Relaxed structures from a DFT study of Si at the coincidence interface of Ir(111) with Ti(0001)

They can include metastable forms and reference structures, such as a clean host or a free molecule. Learned potentials proposed many of the starting structures, and made any amorphous part.

A periodic cell (Ir96SiTi52), relaxed in r2SCAN with the first 29 atoms held:
149
Lattice="10.8748 0 0 -5.4374 9.4178 0 -5.4374 3.1393 22.3239" pbc="T T T"
Ti -0.002 6.284 19.04
Ti -1.006 3.312 19.089
Ti 2.098 4.224 19.104
Ti -5.723 4.814 19.077
Ti -2.835 5.494 19.104
Ti 3.073 6.9 19.089
Ti -4.778 7.693 19.085
Ti -2.073 8.639 19.089
Ti 0.731 9.132 19.104
Ti -7.268 9.715 19.085
Ti -4.272 10.86 19.085
Ti -1.306 11.481 19.077
Ti -9.289 11.973 19.077
Ir 2.733 3.051 21.202
Ir 5.435 3.144 21.175
Ir -2.685 3.217 21.197
Ir 0.084 3.154 21.236
Ir -4.169 5.532 21.202
Ir -1.327 5.504 21.198
Ir 1.336 5.526 21.198
Ir 3.996 5.493 21.197
Ir -2.755 7.774 21.236
Ir -0.015 7.821 21.198
Ir 2.666 7.923 21.236
Ir -1.316 10.141 21.197
Ir 1.43 10.268 21.202
Ir -5.53 7.881 21.323
Ir -4.059 10.115 21.323
Ir -6.73 10.272 21.323
Ir -0.006 1.567 1.169
Ir 2.713 1.583 1.166
Ir 5.47 1.575 1.167
Ir 8.171 1.558 1.169
Ir -1.39 3.923 1.196
Ir 1.331 3.917 1.193
Ir 4.078 3.912 1.167
Ir 6.797 3.948 1.167
Ir -2.698 6.328 1.194
Ir 0.013 6.287 1.228
Ir 2.759 6.253 1.193
Ir 5.465 6.296 1.166
Ir 1.405 8.612 1.193
Ir 4.11 8.628 1.168
Ir -4.063 8.661 1.177
Ir -1.33 8.681 1.193
Ir 1.377 0.8 3.378
Ir 4.103 0.807 3.387
Ir 6.819 0.788 3.394
Ir 9.531 0.784 3.378
Ir 0.001 3.142 3.388
Ir 2.736 3.147 3.387
Ir 5.458 3.146 3.394
Ir 8.16 3.139 3.392
Ir -1.347 5.503 3.4
Ir 1.383 5.493 3.401
Ir 4.111 5.49 3.387
Ir 6.82 5.504 3.39
Ir 2.754 7.842 3.387
Ir -2.69 7.876 3.392
Ir 0.03 7.864 3.399
Ir 5.466 7.856 3.376
Ir 1.385 2.343 5.583
Ir -1.335 2.364 5.595
Ir 4.102 2.355 5.612
Ir 6.822 2.37 5.612
Ir -2.705 4.732 5.602
Ir 0.021 4.715 5.592
Ir 2.744 4.696 5.601
Ir 5.459 4.716 5.611
Ir -4.047 7.083 5.595
Ir -1.339 7.092 5.586
Ir 1.408 7.069 5.593
Ir 4.126 7.073 5.578
Ir -5.401 9.428 5.591
Ir -2.687 9.433 5.601
Ir 0.042 9.434 5.607
Ir 2.76 9.429 5.596
Ir 0.018 1.569 7.806
Ir 2.759 1.589 7.839
Ir 5.483 1.578 7.841
Ir 8.187 1.59 7.814
Ir -1.357 3.947 7.784
Ir 1.367 3.906 7.816
Ir 4.116 3.911 7.826
Ir 6.817 3.942 7.828
Ir 2.783 6.246 7.803
Ir -2.674 6.313 7.826
Ir 0.05 6.308 7.765
Ir 5.499 6.296 7.803
Ir 1.431 8.645 7.81
Ir 4.131 8.625 7.802
Ir -4.021 8.659 7.828
Ir -1.29 8.667 7.814
Si 1.344 5.431 9.703
Ir -0.095 3.093 10.042
Ir -1.284 5.526 9.961
Ir 4.191 5.454 10.04
Ir 2.821 7.774 10.016
Ir 0.103 7.884 10.019
Ir 5.462 3.127 10.125
Ir -2.717 3.232 10.127
Ir -5.379 7.879 10.12
Ir -2.632 7.918 10.102
Ir -6.752 10.154 10.12
Ir -4.075 10.221 10.119
Ir 1.475 10.215 10.122
Ir 2.681 3.166 10.166
Ir -4.024 5.572 10.169
Ir -1.271 10.203 10.188
Ti 2.67 5.528 11.983
Ir 0.403 6.068 11.996
Ti -2.246 1.938 12.233
Ti 0.873 3.035 12.204
Ti 2.161 8.581 12.173
Ti -4.305 4.207 12.254
Ti -1.642 4.726 12.266
Ti 4.849 6.688 12.345
Ti -3.43 7.162 12.29
Ti -0.822 8.237 12.303
Ti -5.509 9.475 12.296
Ti -2.728 10.214 12.279
Ti 0.312 10.822 12.285
Ti 3.884 3.377 12.355
Ti -3.865 2.669 14.508
Ti -0.97 3.234 14.521
Ti 1.984 4.093 14.479
Ti 4.918 4.863 14.541
Ti -3.105 5.575 14.544
Ti -0.081 6.248 14.461
Ti 2.861 7.007 14.488
Ti -7.242 9.768 14.515
Ti -5.018 7.828 14.618
Ti -2.247 8.494 14.585
Ti 0.797 9.214 14.555
Ti -4.308 10.719 14.554
Ti -1.305 11.254 14.586
Ti 1.671 5.817 16.734
Ti 0.799 2.997 16.802
Ti 3.701 3.67 16.82
Ti -4.19 4.322 16.843
Ti -1.299 5.022 16.751
Ti -6.282 6.562 16.822
Ti -3.319 7.191 16.835
Ti -0.488 7.972 16.771
Ti 2.428 8.636 16.81
Ti -2.617 10.156 16.841
Ti -7.577 11.513 16.822
Ti -5.482 9.458 16.872
Ti 0.355 10.839 16.853

A periodic cell (Ir95SiTi52), relaxed in r2SCAN with the first 29 atoms held:
148
Lattice="10.8748 0 0 -5.4374 9.4178 0 -5.4374 3.1393 22.3239" pbc="T T T"
Ti -0.002 6.284 19.04
Ti -1.006 3.312 19.089
Ti 2.098 4.224 19.104
Ti -5.723 4.814 19.077
Ti -2.835 5.494 19.104
Ti 3.073 6.9 19.089
Ti -4.778 7.693 19.085
Ti -2.073 8.639 19.089
Ti 0.731 9.132 19.104
Ti -7.268 9.715 19.085
Ti -4.272 10.86 19.085
Ti -1.306 11.481 19.077
Ti -9.289 11.973 19.077
Ir 2.733 3.051 21.202
Ir 5.435 3.144 21.175
Ir -2.685 3.217 21.197
Ir 0.084 3.154 21.236
Ir -4.169 5.532 21.202
Ir -1.327 5.504 21.198
Ir 1.336 5.526 21.198
Ir 3.996 5.493 21.197
Ir -2.755 7.774 21.236
Ir -0.015 7.821 21.198
Ir 2.666 7.923 21.236
Ir -1.316 10.141 21.197
Ir 1.43 10.268 21.202
Ir -5.53 7.881 21.323
Ir -4.059 10.115 21.323
Ir -6.73 10.272 21.323
Ir -0.02 1.568 1.175
Ir 2.7 1.582 1.171
Ir 5.456 1.574 1.171
Ir 8.155 1.557 1.172
Ir -1.405 3.921 1.196
Ir 1.317 3.916 1.196
Ir 4.064 3.91 1.171
Ir 6.783 3.948 1.171
Ir 2.745 6.25 1.197
Ir -2.713 6.324 1.195
Ir -0.002 6.284 1.233
Ir 5.449 6.292 1.171
Ir 1.388 8.61 1.195
Ir 4.089 8.626 1.175
Ir -4.077 8.655 1.176
Ir -1.348 8.679 1.197
Ir 1.353 0.797 3.387
Ir 4.077 0.802 3.397
Ir 6.795 0.782 3.398
Ir 9.508 0.781 3.386
Ir -0.022 3.128 3.383
Ir 2.71 3.145 3.398
Ir 5.434 3.143 3.397
Ir 8.142 3.138 3.397
Ir -1.367 5.501 3.405
Ir 1.357 5.492 3.405
Ir 4.085 5.491 3.397
Ir 6.798 5.502 3.398
Ir 2.739 7.843 3.383
Ir -2.724 7.876 3.384
Ir 0.004 7.855 3.404
Ir 5.443 7.852 3.385
Ir 1.352 2.346 5.602
Ir 4.077 2.349 5.619
Ir -1.357 2.364 5.6
Ir 6.8 2.365 5.618
Ir -2.738 4.723 5.606
Ir -0.007 4.717 5.625
Ir 2.713 4.695 5.607
Ir 5.425 4.715 5.618
Ir -4.09 7.076 5.601
Ir -1.359 7.068 5.624
Ir 1.356 7.064 5.624
Ir 4.067 7.068 5.602
Ir -5.441 9.421 5.605
Ir -2.72 9.415 5.601
Ir 0.013 9.43 5.607
Ir 2.729 9.424 5.601
Si -0.001 6.279 7.68
Ir -0.023 1.576 7.826
Ir 2.738 1.559 7.833
Ir 5.456 1.581 7.838
Ir 8.154 1.597 7.833
Ir 1.361 3.869 7.801
Ir 4.07 3.906 7.839
Ir 6.776 3.941 7.837
Ir -1.393 3.951 7.793
Ir 2.705 6.241 7.796
Ir -2.774 6.308 7.799
Ir 5.412 6.269 7.834
Ir -1.326 8.65 7.793
Ir 4.082 8.614 7.827
Ir -4.067 8.653 7.826
Ir 1.404 8.668 7.799
Ir 1.273 5.466 9.942
Ir -1.345 5.581 9.928
Ir 0.062 7.793 9.931
Ir -0.076 3.149 10.086
Ir 2.684 3.069 10.148
Ir 5.436 3.143 10.147
Ir -2.737 3.236 10.13
Ir 4.002 5.437 10.132
Ir -4.127 5.563 10.148
Ir 2.743 7.784 10.088
Ir -5.433 7.881 10.117
Ir -2.678 7.909 10.086
Ir -6.777 10.183 10.118
Ir -4.111 10.198 10.118
Ir -1.272 10.172 10.13
Ir 1.437 10.212 10.147
Ti -2.104 2.061 12.225
Ti 0.984 2.971 12.249
Ti -1.219 4.848 12.191
Ti 1.861 5.943 12.197
Ti 4.715 6.566 12.226
Ti -0.63 8.062 12.192
Ti -2.6 10.225 12.224
Ti 3.854 3.722 12.261
Ti -4.14 4.226 12.263
Ti -3.364 7.093 12.251
Ti 2.392 8.793 12.252
Ti -5.432 9.424 12.278
Ti 0.295 10.898 12.262
Ti 0.001 6.284 14.409
Ti -3.757 2.604 14.507
Ti -0.858 3.333 14.519
Ti 2.086 4.16 14.496
Ti 5.07 4.865 14.507
Ti -2.877 5.543 14.495
Ti 2.989 7.014 14.523
Ti -2.123 8.504 14.52
Ti 0.8 9.146 14.496
Ti -1.303 11.38 14.507
Ti -4.981 7.749 14.553
Ti -7.112 9.868 14.553
Ti -4.212 10.656 14.552
Ti 0.845 2.97 16.794
Ti 3.758 3.686 16.827
Ti -4.13 4.327 16.827
Ti -1.215 5.057 16.765
Ti 1.668 5.846 16.765
Ti -6.236 6.556 16.826
Ti -3.294 7.208 16.793
Ti -0.456 7.948 16.764
Ti 2.447 8.675 16.794
Ti -2.556 10.164 16.826
Ti 0.37 10.838 16.826
Ti -7.52 11.551 16.826
Ti -5.439 9.424 16.869

A periodic cell (Ir95SiTi52), relaxed in r2SCAN with the first 29 atoms held:
148
Lattice="10.8748 0 0 -5.4374 9.4178 0 -5.4374 3.1393 22.3239" pbc="T T T"
Ti -0.002 6.284 19.04
Ti -1.006 3.312 19.089
Ti 2.098 4.224 19.104
Ti -5.723 4.814 19.077
Ti -2.835 5.494 19.104
Ti 3.073 6.9 19.089
Ti -4.778 7.693 19.085
Ti -2.073 8.639 19.089
Ti 0.731 9.132 19.104
Ti -7.268 9.715 19.085
Ti -4.272 10.86 19.085
Ti -1.306 11.481 19.077
Ti -9.289 11.973 19.077
Ir 2.733 3.051 21.202
Ir 5.435 3.144 21.175
Ir -2.685 3.217 21.197
Ir 0.084 3.154 21.236
Ir -4.169 5.532 21.202
Ir -1.327 5.504 21.198
Ir 1.336 5.526 21.198
Ir 3.996 5.493 21.197
Ir -2.755 7.774 21.236
Ir -0.015 7.821 21.198
Ir 2.666 7.923 21.236
Ir -1.316 10.141 21.197
Ir 1.43 10.268 21.202
Ir -5.53 7.881 21.323
Ir -4.059 10.115 21.323
Ir -6.73 10.272 21.323
Ir -0.02 1.573 1.17
Ir 2.698 1.588 1.169
Ir 5.458 1.58 1.17
Ir 8.158 1.564 1.171
Ir -1.404 3.928 1.196
Ir 1.318 3.922 1.196
Ir 4.064 3.917 1.172
Ir 6.784 3.955 1.169
Ir -2.714 6.334 1.203
Ir -0.002 6.292 1.23
Ir 2.746 6.261 1.198
Ir 5.449 6.303 1.173
Ir 1.391 8.618 1.195
Ir 4.095 8.637 1.173
Ir -4.079 8.667 1.171
Ir -1.348 8.685 1.196
Ir 1.353 0.811 3.385
Ir 4.083 0.816 3.391
Ir 6.799 0.798 3.394
Ir 9.51 0.796 3.388
Ir -0.017 3.148 3.392
Ir 8.143 3.149 3.395
Ir 2.716 3.156 3.399
Ir 5.438 3.155 3.395
Ir -1.369 5.513 3.399
Ir 1.364 5.501 3.401
Ir 4.086 5.501 3.393
Ir 6.795 5.515 3.399
Ir -2.72 7.884 3.395
Ir 0.007 7.87 3.401
Ir 2.732 7.853 3.394
Ir 5.441 7.866 3.388
Ir -1.356 2.383 5.609
Ir 1.359 2.367 5.608
Ir 4.079 2.365 5.611
Ir 6.802 2.381 5.612
Ir -2.733 4.746 5.602
Ir -0.017 4.733 5.586
Ir 2.715 4.707 5.613
Ir 5.435 4.732 5.601
Ir -4.094 7.094 5.608
Ir -1.37 7.098 5.597
Ir 1.366 7.08 5.602
Ir 4.072 7.079 5.608
Ir -5.438 9.442 5.608
Ir -2.718 9.436 5.583
Ir 0.018 9.446 5.608
Ir 2.736 9.444 5.607
Ir -0.026 1.6 7.834
Ir 2.738 1.586 7.83
Ir 5.47 1.597 7.825
Ir 8.163 1.611 7.835
Ir 1.331 3.919 7.836
Ir 4.101 3.924 7.826
Ir -1.396 3.986 7.802
Ir 6.785 3.967 7.823
Ir -2.757 6.334 7.81
Ir -0.021 6.318 7.765
Ir 2.699 6.256 7.804
Ir 5.413 6.29 7.828
Ir 4.094 8.633 7.847
Ir -4.062 8.676 7.816
Ir -1.324 8.682 7.806
Ir 1.407 8.668 7.802
Si 2.635 3.068 9.808
Ir 1.239 5.518 10
Ir -1.407 5.635 10.032
Ir 0.095 7.878 10.008
Ir 5.507 3.125 10.124
Ir -0.087 3.18 10.087
Ir -2.73 3.269 10.15
Ir -4.188 5.566 10.13
Ir 2.828 7.732 10.107
Ir -5.373 7.96 10.133
Ir -2.685 7.989 10.07
Ir -6.755 10.208 10.137
Ir 1.462 10.227 10.129
Ir 3.87 5.263 10.183
Ir -1.283 10.241 10.163
Ir -4.073 10.269 10.174
Ti -2.11 2.037 12.232
Ti 0.977 2.857 12.233
Ti 3.848 3.611 12.186
Ti -1.15 4.803 12.246
Ti 4.705 6.52 12.159
Ti -3.342 6.998 12.194
Ti 2.356 8.76 12.225
Ti -4.152 4.179 12.268
Ti 1.851 5.9 12.278
Ti -0.644 7.891 12.257
Ti -5.479 9.368 12.319
Ti -2.628 10.045 12.281
Ti 0.29 10.811 12.258
Ti -3.767 2.555 14.507
Ti -0.844 3.274 14.534
Ti 2.096 4.075 14.474
Ti 5.008 4.823 14.475
Ti -2.883 5.494 14.49
Ti -0.003 6.226 14.483
Ti 3.023 7.015 14.518
Ti -4.962 7.671 14.542
Ti -2.143 8.419 14.543
Ti 0.792 9.084 14.5
Ti -1.301 11.339 14.495
Ti -7.152 9.828 14.563
Ti -4.234 10.613 14.566
Ti 0.845 2.965 16.801
Ti 3.759 3.66 16.825
Ti -4.146 4.31 16.818
Ti -1.238 5.02 16.779
Ti 1.7 5.814 16.762
Ti -6.233 6.536 16.822
Ti -3.297 7.182 16.799
Ti -0.463 7.943 16.781
Ti 2.433 8.647 16.8
Ti -2.555 10.151 16.826
Ti 0.368 10.816 16.826
Ti -7.521 11.532 16.83
Ti -5.443 9.393 16.863

A slab (Ir96SiTi52, net moment 14.1 μB), relaxed in r2SCAN with the first 29 atoms held:
149
Lattice="10.8748 0 0 -5.4374 9.4178 0 0 0 33.02" pbc="T T F"
Ti -0.003 6.283 13.247
Ti 9.043 0.296 13.292
Ti 1.164 1.442 13.292
Ti 4.13 2.063 13.284
Ti 7.022 2.554 13.284
Ti -1.007 3.311 13.296
Ti 2.098 4.223 13.311
Ti 5.151 4.813 13.284
Ti -2.836 5.494 13.311
Ti 3.072 6.899 13.296
Ti 6.096 7.692 13.292
Ti -2.074 8.638 13.296
Ti 0.731 9.131 13.311
Ir 4.12 0.722 15.404
Ir 6.867 0.849 15.409
Ir 2.732 3.05 15.409
Ir 5.435 3.143 15.382
Ir 0.083 3.153 15.443
Ir 8.189 3.216 15.404
Ir -1.328 5.503 15.405
Ir 1.335 5.525 15.405
Ir 3.995 5.492 15.404
Ir 6.705 5.531 15.409
Ir -2.756 7.773 15.443
Ir -0.016 7.82 15.405
Ir 2.665 7.922 15.443
Ir 1.378 0.697 15.53
Ir 9.582 0.853 15.53
Ir 5.344 7.88 15.53
Ti -0.003 0.006 6.513
Ti 2.903 0.749 6.53
Ti 5.837 1.455 6.532
Ti 8.775 2.151 6.53
Ti 0.826 2.903 6.497
Ti 3.769 3.641 6.532
Ti 6.697 4.339 6.532
Ti -1.257 5.069 6.5
Ti 1.676 5.806 6.5
Ti 4.624 6.535 6.531
Ti -3.346 7.257 6.498
Ti -0.429 7.979 6.5
Ti 2.511 8.693 6.497
Ti -0.003 6.284 8.649
Ti 9.205 0.447 8.68
Ti 1.213 1.228 8.68
Ti 4.166 1.94 8.686
Ti 7.111 2.65 8.686
Ti -0.854 3.387 8.659
Ti 2.064 4.104 8.657
Ti 5.025 4.843 8.685
Ti -2.925 5.584 8.657
Ti 2.93 6.996 8.66
Ti 5.885 7.758 8.681
Ti -2.088 8.469 8.66
Ti 0.852 9.164 8.656
Ti 2.872 0.749 11.038
Ti 5.81 1.422 11.047
Ti 8.789 2.123 11.037
Ti 0.836 2.975 11.013
Ti 3.755 3.678 11.047
Ti 6.737 4.332 11.047
Ti -1.244 5.041 10.996
Ti 1.692 5.83 10.996
Ti 4.64 6.56 11.038
Ti -3.288 7.21 11.013
Ti -0.459 7.979 10.996
Ti 2.441 8.664 11.013
Ti -0.003 0.004 11.075
Ir 5.45 0.015 17.709
Ir 8.161 0.044 17.732
Ir 1.388 2.329 17.726
Ir 4.092 2.345 17.707
Ir -1.352 2.396 17.729
Ir 6.793 2.376 17.712
Ir 0.017 4.711 17.7
Ir 2.718 4.691 17.702
Ir 5.415 4.702 17.707
Ir 8.133 4.718 17.703
Ir -1.375 7.048 17.7
Ir 1.346 7.083 17.701
Ir 4.034 7.056 17.728
Ir 6.753 7.051 17.724
Ir -2.694 9.39 17.728
Ir 10.872 0.002 17.758
Ir 0.002 1.574 19.934
Ir 2.726 1.556 19.925
Ir 5.44 1.57 19.924
Ir 8.161 1.589 19.929
Ir -1.361 3.941 19.922
Ir 1.356 3.918 19.922
Ir 4.068 3.919 19.919
Ir 6.79 3.937 19.919
Ir -2.729 6.283 19.923
Ir -0.004 6.278 19.92
Ir 2.702 6.271 19.922
Ir 5.417 6.277 19.927
Ir -4.079 8.626 19.935
Ir -1.353 8.623 19.921
Ir 1.363 8.634 19.927
Ir 4.073 8.633 19.934
Ir 1.358 0.782 22.15
Ir 4.08 0.786 22.142
Ir 9.506 0.788 22.147
Ir -0.006 3.141 22.149
Ir 2.716 3.137 22.146
Ir 5.433 3.135 22.137
Ir 8.15 3.138 22.143
Ir -1.364 5.494 22.149
Ir 1.354 5.496 22.149
Ir 4.073 5.491 22.146
Ir 6.792 5.49 22.147
Ir -0.002 7.848 22.146
Ir 2.708 7.847 22.147
Ir 6.792 0.784 22.16
Ir -2.717 7.847 22.151
Ir 5.428 7.847 22.152
Ir 1.355 2.349 24.349
Ir 2.716 4.707 24.349
Ir 4.073 2.353 24.355
Ir 6.791 2.362 24.354
Ir 9.512 2.357 24.356
Ir -0.008 4.71 24.351
Ir 5.442 4.716 24.358
Ir 8.139 4.719 24.359
Ir -1.377 7.065 24.363
Ir 1.354 7.058 24.359
Ir 4.085 7.066 24.36
Ir 6.792 7.061 24.363
Ir -2.724 9.402 24.358
Ir -0.009 9.413 24.357
Ir 2.719 9.414 24.355
Ir 5.436 9.402 24.359
Ir -0.008 1.578 26.526
Ir 2.718 1.578 26.525
Ir 5.435 1.568 26.522
Ir 8.152 1.568 26.523
Ir -1.357 3.915 26.527
Ir 1.354 3.921 26.522
Ir 4.067 3.913 26.525
Ir 6.792 3.894 26.524
Ir 0.006 6.273 26.528
Ir 2.705 6.275 26.527
Ir -1.337 8.647 26.526
Ir 1.358 8.63 26.525
Ir 4.048 8.646 26.525
Ir -2.651 6.234 26.603
Ir 5.36 6.236 26.6
Ir -4.082 8.717 26.599
Si 6.791 7.065 28.259

A slab (Ir95SiTi52, net moment 14.1 μB), relaxed in r2SCAN with the first 29 atoms held:
148
Lattice="10.8748 0 0 -5.4374 9.4178 0 0 0 33.02" pbc="T T F"
Ti -0.003 6.283 13.247
Ti 9.043 0.296 13.292
Ti 1.164 1.442 13.292
Ti 4.13 2.063 13.284
Ti 7.022 2.554 13.284
Ti -1.007 3.311 13.296
Ti 2.098 4.223 13.311
Ti 5.151 4.813 13.284
Ti -2.836 5.494 13.311
Ti 3.072 6.899 13.296
Ti 6.096 7.692 13.292
Ti -2.074 8.638 13.296
Ti 0.731 9.131 13.311
Ir 4.12 0.722 15.404
Ir 6.867 0.849 15.409
Ir 2.732 3.05 15.409
Ir 5.435 3.143 15.382
Ir 0.083 3.153 15.443
Ir 8.189 3.216 15.404
Ir -1.328 5.503 15.405
Ir 1.335 5.525 15.405
Ir 3.995 5.492 15.404
Ir 6.705 5.531 15.409
Ir -2.756 7.773 15.443
Ir -0.016 7.82 15.405
Ir 2.665 7.922 15.443
Ir 1.378 0.697 15.53
Ir 9.582 0.853 15.53
Ir 5.344 7.88 15.53
Ti -0.001 0.007 6.511
Ti 2.904 0.75 6.529
Ti 5.838 1.457 6.531
Ti 8.777 2.152 6.53
Ti 0.827 2.904 6.497
Ti 3.77 3.643 6.531
Ti 6.699 4.341 6.531
Ti -1.256 5.07 6.499
Ti 1.677 5.807 6.499
Ti 4.626 6.536 6.531
Ti -3.345 7.259 6.497
Ti -0.427 7.979 6.5
Ti 2.513 8.694 6.497
Ti -0.002 6.285 8.648
Ti 9.206 0.448 8.679
Ti 1.214 1.23 8.68
Ti 4.168 1.941 8.685
Ti 7.113 2.651 8.685
Ti -0.852 3.388 8.659
Ti 2.064 4.105 8.656
Ti 5.026 4.844 8.686
Ti -2.923 5.586 8.656
Ti 2.931 6.998 8.659
Ti 5.887 7.76 8.68
Ti -2.087 8.47 8.659
Ti 0.853 9.165 8.656
Ti 2.874 0.75 11.038
Ti 5.812 1.424 11.046
Ti 8.79 2.125 11.036
Ti 0.838 2.977 11.013
Ti 3.756 3.68 11.047
Ti 6.738 4.334 11.047
Ti -1.243 5.042 10.996
Ti 1.694 5.832 10.996
Ti 4.641 6.562 11.038
Ti -3.286 7.212 11.014
Ti -0.457 7.98 10.996
Ti 2.442 8.666 11.012
Ti -0.001 0.006 11.075
Ir 5.452 0.017 17.704
Ir 8.162 0.047 17.726
Ir 1.39 2.331 17.725
Ir 4.095 2.348 17.706
Ir -1.351 2.399 17.728
Ir 6.795 2.379 17.723
Ir 0.018 4.712 17.7
Ir 2.721 4.693 17.703
Ir 5.417 4.703 17.707
Ir 8.135 4.72 17.703
Ir -1.372 7.051 17.699
Ir 1.348 7.087 17.7
Ir 4.037 7.058 17.727
Ir 6.755 7.053 17.727
Ir -2.692 9.393 17.729
Ir -0.001 0.004 17.759
Ir 0.007 1.577 19.934
Ir 2.727 1.559 19.925
Ir 5.443 1.571 19.928
Ir 8.164 1.59 19.934
Ir -1.356 3.945 19.919
Ir 1.359 3.922 19.921
Ir 4.069 3.923 19.917
Ir 6.793 3.939 19.928
Ir -2.724 6.289 19.922
Ir 0 6.283 19.919
Ir 2.704 6.277 19.921
Ir 5.417 6.282 19.926
Ir -4.077 8.631 19.94
Ir -1.35 8.625 19.922
Ir 1.365 8.638 19.92
Ir 4.074 8.636 19.934
Ir 4.094 0.796 22.126
Ir 9.501 0.799 22.131
Ir 2.718 3.141 22.148
Ir 5.434 3.145 22.148
Ir 4.079 5.496 22.147
Ir 6.797 5.484 22.127
Ir 1.362 0.787 22.154
Ir 6.797 0.786 22.154
Ir 0 3.145 22.152
Ir 8.157 3.147 22.154
Ir -1.36 5.499 22.151
Ir 1.359 5.498 22.152
Ir -2.717 7.85 22.154
Ir -0.002 7.852 22.151
Ir 2.718 7.851 22.153
Ir 5.436 7.85 22.155
Ir 8.163 0.01 24.349
Ir 4.08 2.349 24.348
Ir 9.515 2.353 24.35
Ir 5.443 4.716 24.348
Ir 5.432 0.008 24.351
Ir 1.361 2.35 24.36
Ir 6.796 2.36 24.37
Ir -0.001 4.713 24.362
Ir 2.721 4.709 24.36
Ir 8.148 4.719 24.35
Ir -4.078 7.079 24.369
Ir -1.363 7.07 24.362
Ir 1.36 7.069 24.363
Ir 4.084 7.07 24.36
Ir -5.426 9.417 24.368
Ir -2.727 9.414 24.368
Si -4.078 8.636 26.445
Ir 0 1.595 26.535
Ir 2.719 1.591 26.537
Ir 5.425 1.564 26.527
Ir 8.172 1.566 26.527
Ir -1.362 3.928 26.533
Ir 1.358 3.921 26.534
Ir 4.079 3.926 26.531
Ir 6.799 3.948 26.526
Ir -2.7 6.275 26.537
Ir -0.002 6.284 26.535
Ir 2.727 6.285 26.534
Ir 5.42 6.273 26.535
Ir -1.337 8.629 26.536
Ir 1.363 8.638 26.534
Ir 4.06 8.626 26.537

A slab (Ir96SiTi52, net moment 14.1 μB), relaxed in r2SCAN with the first 29 atoms held:
149
Lattice="10.8748 0 0 -5.4374 9.4178 0 0 0 33.02" pbc="T T F"
Ti -0.003 6.283 13.247
Ti 9.043 0.296 13.292
Ti 1.164 1.442 13.292
Ti 4.13 2.063 13.284
Ti 7.022 2.554 13.284
Ti -1.007 3.311 13.296
Ti 2.098 4.223 13.311
Ti 5.151 4.813 13.284
Ti -2.836 5.494 13.311
Ti 3.072 6.899 13.296
Ti 6.096 7.692 13.292
Ti -2.074 8.638 13.296
Ti 0.731 9.131 13.311
Ir 4.12 0.722 15.404
Ir 6.867 0.849 15.409
Ir 2.732 3.05 15.409
Ir 5.435 3.143 15.382
Ir 0.083 3.153 15.443
Ir 8.189 3.216 15.404
Ir -1.328 5.503 15.405
Ir 1.335 5.525 15.405
Ir 3.995 5.492 15.404
Ir 6.705 5.531 15.409
Ir -2.756 7.773 15.443
Ir -0.016 7.82 15.405
Ir 2.665 7.922 15.443
Ir 1.378 0.697 15.53
Ir 9.582 0.853 15.53
Ir 5.344 7.88 15.53
Ti 2.898 0.74 6.53
Ti 5.832 1.447 6.532
Ti 8.771 2.143 6.53
Ti 0.821 2.894 6.497
Ti 3.764 3.633 6.531
Ti 6.693 4.331 6.532
Ti -1.262 5.061 6.499
Ti 1.672 5.798 6.499
Ti 4.62 6.526 6.53
Ti -3.35 7.249 6.497
Ti -0.433 7.97 6.5
Ti 2.507 8.684 6.497
Ti 5.43 9.415 6.512
Ti -0.007 6.276 8.648
Ti 9.201 0.439 8.68
Ti 1.208 1.22 8.68
Ti 4.162 1.932 8.685
Ti 7.107 2.642 8.685
Ti -0.857 3.379 8.659
Ti 2.059 4.096 8.656
Ti 5.02 4.835 8.685
Ti -2.929 5.577 8.656
Ti 2.926 6.988 8.659
Ti 5.881 7.75 8.68
Ti -2.092 8.461 8.66
Ti 0.848 9.156 8.656
Ti 2.871 0.746 11.038
Ti 5.809 1.419 11.046
Ti 8.788 2.12 11.037
Ti 0.834 2.971 11.012
Ti 3.753 3.675 11.047
Ti 6.735 4.329 11.047
Ti -1.246 5.037 10.996
Ti 1.69 5.827 10.996
Ti 4.638 6.557 11.038
Ti -3.29 7.207 11.013
Ti -0.461 7.976 10.996
Ti 2.439 8.66 11.012
Ti 10.87 0.001 11.075
Ir 5.451 0.017 17.703
Ir 8.162 0.046 17.732
Ir 1.389 2.331 17.726
Ir 4.094 2.348 17.706
Ir -1.351 2.398 17.732
Ir 6.795 2.379 17.712
Ir 0.018 4.712 17.7
Ir 2.72 4.693 17.704
Ir 5.417 4.703 17.706
Ir 8.135 4.72 17.703
Ir -1.373 7.05 17.7
Ir 1.348 7.086 17.7
Ir 4.035 7.058 17.727
Ir 6.754 7.054 17.727
Ir -2.692 9.392 17.729
Ir -0.002 0.004 17.758
Ir 0.008 1.576 19.934
Ir 2.73 1.559 19.924
Ir 5.442 1.571 19.919
Ir 8.162 1.59 19.94
Ir -1.358 3.946 19.921
Ir 1.359 3.921 19.922
Ir 4.071 3.921 19.919
Ir 6.791 3.94 19.919
Ir -2.725 6.289 19.926
Ir -0.001 6.282 19.918
Ir 2.704 6.275 19.922
Ir 5.419 6.279 19.924
Ir -4.074 8.629 19.937
Ir -1.351 8.626 19.925
Ir 1.362 8.636 19.922
Ir 4.074 8.635 19.934
Ir 4.08 0.79 22.146
Ir 6.8 0.791 22.139
Ir 9.508 0.793 22.144
Ir 2.717 3.141 22.146
Ir 5.434 3.143 22.142
Ir 8.153 3.141 22.14
Ir 1.356 5.498 22.149
Ir 4.077 5.496 22.146
Ir 6.795 5.496 22.147
Ir 1.361 0.789 22.151
Ir 0 3.147 22.152
Ir -1.359 5.497 22.15
Ir 2.714 7.849 22.152
Ir 5.433 7.849 22.152
Ir -2.717 7.85 22.164
Ir 0 7.85 22.151
Ir 5.443 0.006 24.332
Ir 10.869 0.006 24.331
Ir 2.717 4.711 24.349
Ir 8.154 4.71 24.332
Ir 8.154 0.005 24.359
Ir 1.36 2.348 24.359
Ir 4.077 2.348 24.357
Ir -1.361 2.36 24.358
Ir 6.795 2.36 24.358
Ir -0.009 4.719 24.361
Ir 5.441 4.717 24.357
Ir -4.069 7.072 24.376
Ir -1.371 7.074 24.379
Ir 1.349 7.069 24.361
Ir 4.084 7.069 24.359
Ir -2.718 9.409 24.375
Ir -0.003 1.57 26.521
Ir 2.718 1.609 26.532
Ir 5.44 1.57 26.52
Ir 8.156 1.574 26.526
Ir -1.365 3.929 26.522
Ir 1.356 3.925 26.525
Ir 4.079 3.925 26.523
Ir 6.799 3.929 26.52
Ir 0.032 6.264 26.534
Ir 2.72 6.281 26.525
Ir 5.406 6.265 26.531
Ir 1.359 8.638 26.523
Ir 4.079 8.64 26.521
Ir -2.719 6.252 26.621
Ir -4.105 8.653 26.617
Ir -1.331 8.655 26.618
Si -2.719 7.852 28.35
